Q: What does MACE-MPA-0 (machine-learned potential) give for hexagonal MoRu [P-6m2, No. 187] (-1.2% biaxial strain in the (0001) plane)?
A: The V/N is 14.7 Å3/atom.

Task: estimate the PBEsol result for cubic Mg3CTe [Pm-3m, No. 221].
Answer: V/N 17.7 Å3/atom